Simulation summary

tetragonal Nb2Rh2AlSb (space group I-42d, No. 122) (constrained to the Nb2Rh2InSb lattice) was studied in PET-OMAD-S (machine-learned potential), where its bulk modulus equals 126 GPa.
monoclinic In3Ga2AlP6 (space group Pm, No. 6) (strained +6.75% in shear between [010] and [100]) was studied in rSCAN, where its theoretical smallest direct gap equals 1.329 eV.
PbAu2SiSe4 (space group I222) was studied in MS0, where its formation energy equals -0.3 eV/atom.
orthorhombic Cu3Pt9Al4 (space group Amm2, No. 38) was studied in SevenNet-l3i5 (machine-learned potential), where its lowest optical phonon at the zone centre (negative if imaginary) equals 46.99 cm⁻¹.